First-principles data

| Crystal | Symmetry | Case | Method | Remark | Result |
|---|---|---|---|---|---|
| La₄Pt₄SbAs₃ | #44 | - | MACE-MPA-0 (machine-learned potential) | doubtful: the cell and its end members may not have kept one structure | ΔE_mix vs. P63/mmc LaPtAs and P63/mmc LaPtSb 6.870 meV/atom |
| MnInGaTe₄ | #82 | - | r2SCAN meta-GGA | not the ground state; without LO-TO splitting | highest-frequency Γ mode without LO–TO splitting 205 cm^-1 |
| CuZr2Sb3 | P-4m2 | - | r2SCAN meta-GGA | without LO-TO splitting | highest-frequency Γ mode without LO–TO splitting 205 cm^-1 |
| Ga₂NSb | #26 | +2.4% uniaxial strain along [100], other dimensions held | r²SCAN+SOC | - | DOS within ~0.2 eV of EF 0.150 states/eV per atom |
| InAl2NSb2 | Cm | on the lattice of InGa2NSb2 | PET-OMat-S (machine-learned potential) | - | softest optical mode frequency at q = 0 (negative if unstable) 60.84 cm^-1 |
| Cd2SnO4 | C2/m | - | EV93 | - | hole effective mass (harmonic mean over directions) 1.448 m_e |
| L12 NbRh₃ | - | -1% biaxial strain in the (111) plane | r²SCAN+SOC | - | calculated energy gap 0.00 eV |
| In₃AlSbP₃ | #6 | - | DFT-LDA | doubtful: it includes the strain energy of another functional's geometry | ΔHf -0.20 eV per atom |
| PbSn2S3 | P-3m1 | - | DFT (PBEsol) | - | modulus of rigidity (Hill average) 33.51 GPa; VRH-averaged elastic modulus E 84.87 GPa; elastic modulus C11 103.1 GPa; elastic modulus C12 31.15 GPa; elastic modulus C13 47.21 GPa; elastic modulus C33 87.45 GPa |
| AlBN₂ | #115 | -4.5% uniaxial strain along [100] | DFT-LDA | - | calculated direct band gap 2.847 eV |
| Ba4SiGeS4Se4 | Pm | -1.5% uniaxial strain along [010] | r2SCAN meta-GGA | - | E_strain 1.206 meV/atom; σ (uniaxial, tension positive) -0.896 GPa |
| Hf₂TaSe₄Te₂ | #156 | -1% uniaxial strain along [1-100] | r²SCAN+D3(BJ) | - | DOS within ~0.2 eV of EF 0.350 states/eV per atom; E_strain 0.785 meV/atom; σ (uniaxial, tension positive) -0.991 GPa |
| Hg₄Se₃Te | #156 | - | DFT (PBEsol) | - | softest optical mode frequency at q = 0 (negative if unstable) 16.89 cm^-1; κl,avg (300 K) 0.669 W/mK; lattice contribution to the thermal conductivity normal to the c axis at 300 K 0.639 W/mK; κph ∥ c at 300 K 0.730 W/mK; mean κ_lat of the monoisotopic crystal at T = 300 K 0.670 W/mK |
| MgZnS2 | I-42d | - | HSE06 hybrid DFT | doubtful: it includes the strain energy of another functional's geometry | ΔHf -1.24 eV per atom |
| Mg4NiZn3 | P4/mmm | - | r²SCAN+rVV10 | - | DOS within ~0.2 eV of EF 0.333 states/eV per atom |
| β-GaS | #194 | +3% uniaxial strain along [11-20], other dimensions held | SevenNet-0+D3(BJ) (machine-learned potential) | - | E_strain 4.984 meV/atom; σ (uniaxial, tension positive) 2.422 GPa |
| Ir3Zn | P4/mmm | - | r2SCAN meta-GGA | - | DOS within ~0.2 eV of EF 0.632 states/eV per atom; mean magnitude of the group velocity on the Fermi surface 5.434 10⁵ m/s; orientationally averaged unscreened plasma frequency 6.705 eV; basal-plane Drude plasma energy ħω_p 7.193 eV; c-axis Drude plasma frequency 5.603 eV; bulk resistivity × MFP, directional mean 7.021 10⁻¹⁶ Ω m² |
| CrSnGe | #107 | - | SCAN | - | ΔE_mix vs. I4/mmm CrSn₂ and I4/mmm CrGe₂ 16.87 meV/atom |
| CsAgBr₂ | #166 | on the lattice of RbAgBr2 | DFT (PBEsol) | without LO-TO splitting | highest-frequency Γ mode without LO–TO splitting 135 cm^-1 |
| LaAu₂Zn₂ | #139 | +0.5% uniaxial strain along [001] | WC | - | volume per atom 20.5 Å³/atom |
| Pb₂MgS₂Se | #164 | - | HSE06 hybrid DFT | - | ΔHf -0.84 eV per atom |
| Zr₈AgAuIn₂ | #12 | - | PET-MAD-S 1.6 (machine-learned potential) | - | softest optical mode frequency at q = 0 (negative if unstable) 64.06 cm^-1 |
| GeSiO₄ | #65 | - | r2SCAN meta-GGA | - | modulus of rigidity (Hill average) 182.3 GPa; VRH-averaged elastic modulus E 450.1 GPa; polycrystalline Poisson's ratio ν (Hill average) 0.235; vL (polycrystal) 9.931 km s⁻¹; transverse elastic wave velocity in the polycrystal 5.847 km s⁻¹ |
| Mg₂CdO₃ | #164 | at 2 GPa | HSE06 hybrid DFT | - | volume per atom 10.4 Å³/atom |